Calculated properties

Calculations on RuO(C$_{2}$H$_{5}$)F$_{3}$* dissociation to RuO(C$_{2}$H$_{4}$)F$_{3}$* + H* at the (0001) surface of ruthenium with harmonic transition-state theory on RPBE//rev-vdW-DF2 yield a log10 of the rate constant of the forward reaction in s⁻¹ at 200 °C of 3.2, a log10 of the rate constant of the forward reaction in s⁻¹ at 300 °C of 4.8, a log10 of the rate constant of the forward reaction in s⁻¹ at 400 °C of 6.0 and a 300 °C reverse rate constant per site at unit coverages, log10(k/s⁻¹) of 4.9.

Calculations on the reaction MoO(OH)Br2* → MoOBr2* + OH* on Mo(321) with harmonic transition-state theory on rev-vdW-DF2 (remark: this method missed its lab check on barriers; further bonds break past the saddle) yield a log10 of the rate constant of the forward reaction in s⁻¹ at 200 °C of 10.3, a log10 of the rate constant of the forward reaction in s⁻¹ at 300 °C of 10.8 and a log10 of the rate constant of the forward reaction in s⁻¹ at 400 °C of 11.1.